First-principles data

Formula	Symmetry	System	Theory	Remark	Result
V2KBr2Cl4	C2	-	DFT (PBEsol)	-	density of states within about 0.4 eV of the Fermi energy 0.654 states/eV per atom; spin polarization ratio near the Fermi energy 100 %; largest on-site spin moment 2.158 μB; mixing energy relative to KV2Cl6 and KV2Br6 in the P-31m structure -0.371 meV/atom
Au	Fm-3m	Ge substituting for Au, 1 in 27	HSE12	doubtful	density of states within about 0.4 eV of the Fermi energy 0.206 states/eV per atom